Computed values

We ran r2SCAN meta-GGA on Fe5ZnAl6 (space group Cmmm, no. 65) and found that its magnetic moment is 0.26 μB per atom.
When FeNiP (space group I-4m2) is calculated with r2SCAN meta-GGA, the magnetic moment is 0.00 μB per atom.
We ran r²SCAN+U on AgMn(PO4)2 (space group P-1, no. 2) and found that its magnetic moment is 0.17 μB per atom.
We ran r2SCAN meta-GGA on Eu2Ni12P7 (space group P-6, no. 174) and found that its magnetic moment is 0.00 μB per atom.
When V2PtGa (space group P4/mmm, no. 123) is calculated with r2SCAN meta-GGA, the magnetic moment is 0.00 μB per atom.
We ran r²SCAN+rVV10 on CuMgCl4 (space group P2_1/c, no. 14) and found that its magnetic moment is 0.00 μB per atom.
When Ca3Ga3Sn2O12 (space group Ia-3d) is calculated with r2SCAN meta-GGA, the magnetic moment is 0.05 μB per atom.
We ran r2SCAN meta-GGA on Ni5Pt6Al (space group C2/m, no. 12) and found that its magnetic moment is 0.50 μB per atom.
We ran r²SCAN+rVV10 on SrFeP (space group P4/nmm, no. 129) and found that its magnetic moment is 0.00 μB per atom.
When ZnWF6 (space group R-3, no. 148) is calculated with r²SCAN+U, the magnetic moment is 0.25 μB per atom.
We ran r2SCAN meta-GGA on Sc2Hf3Fe2 (space group C2/m, no. 12) and found that its magnetic moment is 0.00 μB per atom.
When 6H-perovskite Ba3EuRu2O9 is calculated with r2SCAN meta-GGA, the magnetic moment is 0.17 μB per atom.
We ran r2SCAN meta-GGA on Ba2Cu3ZnF14 (space group C2/c) and found that its magnetic moment is 0.00 μB per atom.
We ran r2SCAN meta-GGA on Y2AuAl3 (space group Cm) and found that its magnetic moment is 0.09 μB per atom.
We ran r²SCAN+U on CuPtTaO6 (space group P4_2nm, no. 102) and found that its magnetic moment is 0.22 μB per atom.
We ran r2SCAN meta-GGA on NiPt5 (space group C2/m, no. 12) and found that its magnetic moment is 0.46 μB per atom.
We ran r²SCAN+U on CuMg30TiO32 (space group P4/mmm, no. 123) and found that its magnetic moment is 0.02 μB per atom.
We ran r2SCAN meta-GGA on K3MgIr2O9 (space group P6_3/mmc, no. 194) and found that its magnetic moment is 0.00 μB per atom.
We ran r2SCAN meta-GGA on CeUZn2Sb2O2 (space group P4mm) and found that its magnetic moment is 0.50 μB per atom.
We ran r²SCAN+U on CoMnWO6 (space group P-31c, no. 163) and found that its magnetic moment is 0.00 μB per atom.
When Cr3N2 (space group I4/mmm, no. 139) is calculated with r2SCAN meta-GGA, the magnetic moment is 0.41 μB per atom.
When NaLi4Cu3F12 (space group Im-3, no. 204) is calculated with r2SCAN meta-GGA, the magnetic moment is 0.10 μB per atom.
When RbKMnI4 (space group P2_1/m, no. 11) is calculated with r²SCAN+U+rVV10, the magnetic moment is 0.00 μB per atom.
When MoMnRhGe (space group F-43m, no. 216) is calculated with r2SCAN meta-GGA, the magnetic moment is 0.53 μB per atom.